Computed values

clean (111) surface of copper, reaction pyrrole → NC4H4* + H* (by N-H scission), supercell area of 0.88 nm² by RPBE//r2SCAN+rVV10 (remark: r2SCAN+rVV10 missed its lab check on barriers) => Ea from the adsorbed state 1.48 eV, ETS − E(separated reactants) 1.86 eV
free-standing Hf0.5Zr0.5O2 slab (parent phase: polar orthorhombic Pca21, orientation: (100), cation layers: 6), polar c axis, layer-by-layer Hf/Zr ordering, 2 adsorbed H2O per face per 26 Å² surface unit cell by PBEsol on r2SCAN+rVV10 geometries (remark: not checked against measurements) => energy with respect to the bulk monoclinic (P21/c) phase and isolated H2O at 0 K 18.5 meV per cation, bulk energy difference ΔE, parent phase minus monoclinic (P21/c) phase 55.2 meV per cation